Computed values

Compound; System; Method; Remark; Base-10 logarithm of the forward reaction rate constant (s⁻¹) from the adsorbed complex at 800 °C; Base-10 logarithm of the forward reaction rate constant (s⁻¹) from the adsorbed complex at 1000 °C
hydrogen-covered Si(001) with a (2×1) reconstruction; "reaction GeH3SiH3(g) + H* → SiH3* + GeH4(g) (exchange with a surface group; the molecule's Si atom gives one of its own H atoms to the leaving group, and takes the surface's) at a surface Ge atom next to Si, 2.36 nm² supercell"; transition-state theory on rev-vdW-DF2//r2SCAN+rVV10; not checked against measurements; 4.9; 6.2